Computed values

[r²SCAN+rVV10] atomic Br adsorbed on hydroxylated α-Al2O3(0001), with 15.3 bridging OH per nm², coverage 0.73 per nm² (remark: not checked against measurements): adsorption energy, defined as E(adsorbate/surface) − E(surface) − E(free adsorbate) = -0.99 eV, adsorption energy relative to ½ Br2 = 0.18 eV
[PBEsol on rescaled r²SCAN geometries] Mo2N (molybdenum nitride) (I4_1/amd), free-standing 0.75 nm thick (101) film, 12 atomic layers, both faces Mo-terminated and cut 0.94 Å above the next Mo/N layer, 300 K, current along [010] (remark: not checked against measurements): ballistic Landauer conductance per unit width at μ − EF = -0.2 eV = 5.60 G₀/nm, ballistic Landauer conductance per unit width at μ − EF = -0.1 eV = 5.22 G₀/nm, ballistic Landauer conductance per unit width at μ − EF = +0.1 eV = 4.10 G₀/nm, ballistic Landauer conductance per unit width at μ − EF = +0.2 eV = 3.84 G₀/nm
[harmonic transition-state theory on rev-vdW-DF2] the reaction Al(CH3)3* + MoF6* → Al(CH3)3F* + MoF5* on Mo(110) (remark: this method missed its lab check on barriers; an adsorbed state has a lower form, perhaps behind a barrier; only an estimate, as no saddle converged): base-10 logarithm of the per-site forward rate constant in s⁻¹ at 200 °C and unit coverages = 13.0, base-10 logarithm of the per-site forward rate constant in s⁻¹ at 300 °C and unit coverages = 13.1, base-10 logarithm of the per-site forward rate constant in s⁻¹ at 400 °C and unit coverages = 13.1
[harmonic transition-state theory on r²SCAN+rVV10//rev-vdW-DF2] decomposition of surface-bound BH2OC(CH3)(CHC(CH3)(O)) to adsorbed acetylacetonate and adsorbed BH2 on copper (111), acac: acetylacetonate (remark: the same calculation in rev-vdW-DF2 missed its lab check on barriers): log10 k_fwd (s⁻¹) at 200 °C = 3.6, log10 k_fwd (s⁻¹) at 300 °C = 5.3, log10 k_fwd (s⁻¹) at 400 °C = 6.5, log10 of the reverse rate coefficient in s⁻¹ per surface site at 300 °C, for unit coverages of the reacting species = 9.7, log10 of the probability of reaction per surface impingement from the gas at 300 °C = -6.4
[CCSD(T)//ωB97X-D3(BJ)] dissociative electron capture by Al(NCO)2 in the gas phase giving Al(NCO) + NCO⁻ (remark: not checked against measurements): reaction threshold energy from thermochemistry at 0 K = -0.38 eV
[r²SCAN+rVV10] hydroxylated m-ZrO2(-111) surface (4.5 bridging OH/nm²), reaction O-H* + Ru(chd)(CO)3 → O-Ru(CO)3(chd·H)* (Ru(chd)(CO)3 = tricarbonyl(1,3-cyclohexadiene)ruthenium), 1.33 nm² cell (remark: not checked against measurements): reaction energy to the adsorbed products, relative to the separated reactants = -0.38 eV
[ωB97M-V//ωB97X-D3(BJ)] gaseous BCl3(PH3), name: trichloro(phosphine)boron (remark: not checked against measurements; DFT may falsely share the charge between the ion's pieces): adiabatic IE to a weakly bound cationic complex of fragments = 9.42 eV
[optB88-vdW//rev-vdW-DF2] the reaction WCl6(g) → W(s) + 3 Cl2(g) (remark: this method missed its lab check, putting depositions too far uphill): reaction energy from total electronic energies = 6.70 eV, reaction free energy at 200 °C with each gas at 1 bar = 5.27 eV, reaction free energy at 300 °C with each gas at 1 bar = 4.99 eV, reaction free energy at 400 °C with each gas at 1 bar = 4.71 eV
[ωB97X-D3(BJ)] the transition state of the gas-phase reaction CH3C(O)OH + SiCl(OSiH3)3 → HCl + Si(OSiH3)3(OC(O)(CH3)), singlet path; second reactant: a molecular model of a chloride; surface modeled: silica: Si···O separation in the nascent bond = 1.87 Å, Mayer bond order of the incipient Si···O bond = 0.65
[RPBE on rescaled rev-vdW-DF2 geometries] Zn substituting for one Mo atom at a depth of 3.1 Å in Si-terminated tetragonal MoSi2(112) (remark: the same calculation in rev-vdW-DF2 missed its lab check on pure metals): energy to replace one molybdenum atom with zinc using the elemental solids as reservoirs = 2.92 eV, segregation energy relative to the equivalent site 5.0 Å below the surface (negative if this site is favored) = -0.43 eV
[r²SCAN+rVV10//rev-vdW-DF2] IrO(CH2CHCH2)* → IrO* + CH2CHCH2* on Ir(111) (remark: the same calculation in rev-vdW-DF2 missed its lab check): activation energy from the adsorbed reactant = 0.41 eV
[r²SCAN+rVV10] fluorinated hexagonal La2O3(0001), with 15.0 F per nm², surface F atom (bonded to 2 La; 0.1 Å below the surface's top heavy atom; one of 3 alike) (remark: one of several forms of this termination; the surface is metastable, as it has a lower form): length of the shortest fluorine–lanthanum bond = 2.32 Å, F-La bond length (max) = 2.33 Å
[HSE06] AlN (aluminum nitride), migration of the Sn interstitial, path: the lowest for long-range travel within one plane, charge 0 (remark: depends on the cell's size; a rival form or path lies close; not checked against measurements): volume of migration, defined as +∂Em/∂p = 0.7 Å^3, dE_m/dε for in-plane biaxial strain, (001) plane (ε > 0 in tension) = 233 meV/%, min. dE_m/dε over orientations (uniaxial stress ∥ [100], tensile ε > 0) = 54 meV/%, maximum strain derivative of the migration barrier over orientations, uniaxial stress along [100] (tensile strain positive) = 97 meV/%
[rev-vdW-DF2 on r²SCAN+rVV10 geometries] Au single atom on pristine 1H-phase WSe2 monolayer, free-standing (remark: the same calculation in r2SCAN+rVV10 missed its lab check): Eb at the lowest-energy site, relative to the free atom (positive = bound) = 0.86 eV, transition-state energy for penetration relative to the free atom = 3.69 eV
[RPBE on rescaled rev-vdW-DF2 geometries] Zn in place of one Si atom in the top plane of the Si-terminated IrSi(011) surface, axes b < a < c (remark: the same calculation in rev-vdW-DF2 missed its lab check on pure metals): energy to replace one silicon atom with zinc using the elemental solids as reservoirs = 0.85 eV, segregation energy relative to the equivalent site 4.5 Å below the surface (negative if this site is favored) = -0.87 eV
[r²SCAN + SOC + Boltzmann transport with a constant mean free path] Ir2Al9 (P21/c), r2SCAN structure, axes a < b < c (remark: not checked against measurements): transverse ordinary magnetoresistance Δρ/ρ0 (three-axis mean, B × mean free path = 100 T·nm) = 2.8 %, transverse ordinary magnetoresistance Δρ/ρ0 (three-axis mean, B × mean free path = 1000 T·nm) = 67 %, longitudinal orbital MR (three-axis average, field × mean free path = 100 T nm) = 1.1 %, longitudinal orbital MR (three-axis average, field × mean free path = 1000 T nm) = 21 %
[HSE06 on r²SCAN+rVV10 geometries] B-doped wurtzite AlN (25% of cations replaced), dopants in full columns along [0001], stress-free, Al36B12N48 cell, lowest unconstrained path found for polarization reversal in 48 formula units: computed energy band gap (at the transition state) = 4.97 eV
[HSE06 ΔSCF on r²SCAN geometries] monoclinic Ga2O3, Mg_Ga-V_O, charge +1, on the O site with 4 Ga at 1.87 to 2.08 Å and the Ga site with 6 O at 1.94 to 2.08 Å, atom: Ga with 5 O at 1.86 to 2.05 Å, 2.3 Å from the defect (remark: such values missed their lab check, which had only other elements): Ga 2p binding energy shift with respect to the corresponding site in the pristine bulk = 0.66 eV, Ga 2p core-level shift with respect to the site-averaged pristine bulk value = 0.62 eV
[LAK on r²SCAN geometries] InGaZnO4 (amorphous, low density, 5.53 g/cm³), In atom (bonded to 5 O at 2.06 to 2.26 Å), defect-free, quenched sample 1 (remark: such values missed their lab check, which had only other elements; a learned potential made the glass): ¹¹⁵In quadrupolar coupling constant C_Q = -150 MHz
[rev-vdW-DF2//r²SCAN+rVV10] Zr(NMe2)4 adsorbed on bare Ge(100), with buckled dimers (p(2×2)), coverage 0.78 per nm², intact (remark: the same calculation in r2SCAN+rVV10 missed its lab check): adsorption energy, defined as E(adsorbate/surface) − E(surface) − E(free adsorbate) = -2.36 eV
[r²SCAN-D4//ωB97X-D3(BJ)] the gas-phase dissociative electron attachment e⁻ + iPrNH2 → (CH3)2CNH2⁻ + H, parent molecule: isopropylamine (remark: not checked against measurements): reaction threshold energy from thermochemistry at 0 K = 3.94 eV
[LAK on r²SCAN geometries] amorphous In-Ga-Zn oxide (In:Ga:Zn = 1:3:2), O atom (bonded to 1 In, 1 Ga and 1 Zn; to 1 In, 2 Ga and 1 Zn without the defect; 3.14 Å from the defect) at an O vacancy holding one H (charge +1; as H on metal; the missing O was bonded to 1 In, 1 Ga and 1 Zn; nearest metals Zn at 1.7 Å, Ga at 2.0 Å, In at 2.6 Å, Ga at 3.1 Å and Ga at 3.2 Å) (remark: such values missed their lab check; a learned potential made the glass): ¹⁷O C_Q = -2.71 MHz
[ωB97M-V/SMD//B3LYP-D4] first-formed intermediate of the aqueous etch step in which H2O, with the help of H2SO4, breaks the Si-N bond of Si(NH2)2F-NHSiH3 (a cluster representing silicon nitride), 3 further explicit waters, etchant at 1 mol/L, its parts already together, associative path; at this point: adduct: Si-N Wiberg bond order (bond to the leaving group) = 0.81, IAO charge on the central Si atom = 1.80 e, IAO charge q(N) of the leaving atom = -1.17 e, Si-O Wiberg bond order (new bond) = 0.60
[r²SCAN+rVV10] polar o-Hf0.5Zr0.5O2 with 6.25% of the cations replaced by Ti, (111) film at +1% biaxial strain, one quasi-random Hf15Zr15Ti2O64 cell, uniform polarization reversal with oxygen crossing the cation planes, through Pbcm: mean displacement of the anion sublattice relative to the cation sublattice = 0.730 Å, path-averaged effective charge of an anion = -2.04 e